Computed values

- Si(111) with one F on each top Si atom, etch step (*Si)3Si• + XeF2(g) → (*Si)3SiF + XeF(g) (the dangling bond taking F from XeF2), A = 1.15 nm² per surface cell: r2SCAN+rVV10 (remark: not checked against measurements) adsorption energy before reaction (negative if bound) -0.26 eV, energy of reaction between the separated reactants and the separated products -3.15 eV, energy of the adsorbed products relative to the separated reactants, before desorption -3.25 eV, E_des of the gaseous product 0.10 eV
- α-cristobalite SiO2(101) with 4.9 Q3 silanols per nm², etch step (*O)3Si(OH) + H2O(g) → (*O)2Si(OH)2 + *OH (H2O breaking the Si-O back bond), A = 1.63 nm² per surface cell: RPBE//r2SCAN+rVV10 (remark: not checked against measurements) adsorption energy before reaction (negative if bound) -0.39 eV, energy change from the separated reactants to the product 1.08 eV, ΔE_rxn (separated reactants → product, most favourable site found) 0.31 eV